- PdCu4Sb (F-43m): HLE17 density of states within about 0.4 eV of the Fermi level 0.391 states/eV per atom
- tetragonal YIr4Ge6 (I-42m), neutral interstitial yttrium (Y(i)), cell size N_atoms = 33: BEEF-vdW density of states within about 0.4 eV of the Fermi level 0.372 states/eV per atom